| Compound | Space group | Method | ρλ along the worst axis [×10⁻¹⁶ Ω m²] |
|---|---|---|---|
| LaIrPtIn5 | Imm2 | r²SCAN | 26.2 |
| orthorhombic CuTi4C2 | Cmcm | r²SCAN | 34.2 |
| monoclinic PtRh3Zr4 | Pm | r²SCAN | 19.2 |
| tetragonal TlPd6Pa | P4/mmm | r²SCAN | 92.0 |